Simulation summary

1. alpha-Bi2O3 (P2_1/c): hybrid DFT (HSE06) calculated smallest direct gap 3.58 eV; vs lab value: Bi2O3 (β, tetragonal, P-421c): band gap 2.58 eV
2. Cd5S5HBr (Pmn2_1): HSE06+D3 calculated smallest direct gap 2.36 eV, calculated Eg (with SOC) 2.34 eV, ρ_calc 4.85 g/cm³, ΔE vs. competing phases 14 meV/atom